According to r2SCAN+rVV10 with HSE06 band edges, a CuSe2(010) (Pnnm)/La2O2Te(103) (I4/mmm) stack (remark: this method failed a lab check: a barrier's change between two metals on one substrate) has a Φ_Bn of 2.58 eV and a Φ_Bp of 0.0343 eV.
At the r2SCAN with HSE06 band edges level, a NbSi2 contact on SiGe(100) shows a Φ_Bn of 0.696 eV and a Φ_Bp of 0.338 eV.
At the r2SCAN+rVV10 with HSE06 band edges level, an YSi2(11-20) (P6/mmm)/SnSe(100) (Pnma) stack (remark: this method failed a lab check: a barrier's change between two metals on one substrate) shows a Φ_Bn of 0.181 eV and a Φ_Bp of 0.801 eV.
At the r2SCAN+rVV10 with HSE06 band edges level, monolayer MoSi2N4 on NbSe2 (remark: this method failed a lab check: a barrier's change between two contacts, against spectra) shows a Φ_Bn of 1.92 eV and a Φ_Bp of 0.457 eV.